Computed values

r²SCAN molecular dynamics predicts that a recoiling N atom in BN (hexagonal BN structure, bonded to 3 B, 192-atom cell at 0 K, at r2SCAN+rVV10's lattice, kicked about 3° off [11-20], 33° from pointing at a bonded neighbour, on a line that passes 0.1 Å from the N atom 2.5 Å ahead) has a maximum kinetic energy of any atom other than the PKA at a recoil energy of 35.7 eV of 6.8 eV.